Calculated properties

With r²SCAN+D3(BJ), we obtain for LaScBr4Cl2 [No. 6] (remark: doubtful: the cell and its end members may not have kept one structure) a ΔE_mix vs. Pm LaBr2Cl and Pm ScBr2Cl of 74.15 meV atom⁻¹.